First-principles data

formula; symmetry; method; result
RbAuF4; I4/mcm; r²SCAN; formation energy per atom -1.96 eV/atom
RhPS4; C2/m; r²SCAN; ε∞ 8.78
GaCrO3; R3c; r²SCAN+U+rVV10; "D_calc 5.83 g/cm^3; energy relative to the most stable decomposition products 12 meV per atom"
CuIn2; Fm-3m; PBEsol; magnetization M 0.00 μB/atom